| Formula | Space group | Method | Formation enthalpy [eV atom⁻¹] | experiment |
|---|---|---|---|---|
| Ca3Ni2Ga9 | Immm | r²SCAN+rVV10 | -0.49 | - |
| Zn2SiO4 phase III | - | r²SCAN | -2.25 | Zn2SiO4 (R-3): formation enthalpy -1636.7 kJ/mol (298 K) |
| Ru2Pt3 | I4/mmm | r²SCAN | -0.03 | - |
| ordered Cd0.5Zn0.5Se0.5S0.5 | R3m | r²SCAN | -0.79 | - |
| InVO4 | P-1 | r²SCAN | -2.23 | - |
| palmierite-type Ba3Nb2O8 | - | r²SCAN | -3.16 | - |
| Ag16Be7PdGe8S32 | C2 | r²SCAN | -0.49 | - |
| SrTm7Ta8C16 | P-1 | r²SCAN | -0.61 | - |
| CaAu4Zn2 | I4/mmm | r²SCAN | -0.50 | - |
| ordered Al2SiTe0.125Se0.875 | I-4 | r²SCANh | -0.36 | - |
| In2Ti2O7 | C2/m | HSE | -2.48 | - |
| Dy4Hg | I4/mmm | r²SCAN | -0.23 | - |
| InTaS2 | P-6m2 | GGA-PBEsol | -0.95 | - |
| Zr26PtP27 | Fm-3m | GGA-PBEsol | -1.38 | - |
| Gd3Sc5O12 | Ia-3d | r²SCAN | -3.72 | - |
| Mg2Zr2Ag | I4/mmm | r²SCAN | -0.09 | - |